First-principles data

Q: What does r2SCAN+rVV10 give for a cubic ZnS(110)/rhombohedral GeTe(112̄0) stack?
A: The work of separation W_sep is 0.263 J/m², the closest atomic contact across the interface is 2.70 angstrom and the interface dipole barrier is 0.300 eV.

Task: estimate the r2SCAN+rVV10 result for Nb(110)/LaAlO₃(101̄0) (remark: this method failed a lab check: a work of adhesion's change between two substrates).
Answer: work of separation W_sep 1.78 J/m², W_adh (upper limit 2 × metal surface energy) 1.78 J/m² and contact angle θ 106 deg

Task: estimate the r2SCAN+rVV10 result for Fm-3m SrF2(111) on I-4 InPS4(100).
Answer: work of separation W_sep 0.180 J/m², closest atomic contact across the interface 2.99 angstrom and interface dipole barrier 0.0292 eV

Task: estimate the r2SCAN+rVV10 result for P63mc BeO(10-10) on Fm-3m PbS(100).
Answer: work of separation W_sep 0.776 J/m², closest atomic contact across the interface 2.43 angstrom and interface dipole barrier 0.391 eV

Task: estimate the r2SCAN+rVV10 result for Fm-3m NaF(100) on P42/m PdS(001).
Answer: work of separation W_sep 0.358 J/m², closest atomic contact across the interface 2.10 angstrom and interface dipole barrier -1.22 eV

Q: What does r2SCAN+rVV10 give for a hexagonal BeO(0001)B/orthorhombic Mg₂PN₃(100) stack, fit 2?
A: The work of separation W_sep is 2.01 J/m², the closest atomic contact across the interface is 1.57 angstrom and the interface dipole barrier is 0.407 eV.

Q: What does r2SCAN+rVV10 give for a hexagonal CdS(101̄0)/trigonal La₂O₃(011̄1) stack?
A: The work of separation W_sep is 0.733 J/m², the closest atomic contact across the interface is 2.18 angstrom and the interface dipole barrier is 1.56 eV.

Task: estimate the r2SCAN+rVV10 result for a tetragonal PbClF(001)/tetragonal BiOI(001) stack, fit 2.
Answer: work of separation W_sep 0.188 J/m², closest atomic contact across the interface 3.60 angstrom and interface dipole barrier 0.0725 eV

Q: What does r2SCAN+rVV10 give for a trigonal MgI₂(0001)/cubic Rb₂Se(111) stack?
A: The work of separation W_sep is 0.139 J/m², the closest atomic contact across the interface is 3.63 angstrom and the interface dipole barrier is 0.289 eV.

Task: estimate the r2SCAN+rVV10 result for Fm-3m CaO(100) on Pm-3m K3AuO(110), fit 2.
Answer: work of separation W_sep 0.329 J/m², closest atomic contact across the interface 2.30 angstrom and interface dipole barrier 1.76 eV

Task: estimate the r2SCAN+rVV10 result for R-3c GaF3(11-20) on P4/nbm BaAl2Te4(100).
Answer: work of separation W_sep 0.562 J/m², closest atomic contact across the interface 2.59 angstrom and interface dipole barrier 1.99 eV

Q: What does r2SCAN+rVV10 give for a cubic Na(100)/tetragonal MgSb₂O₆(100) stack (remark: this method failed a lab check: work of separation)?
A: The work of separation W_sep is 2.08 J/m².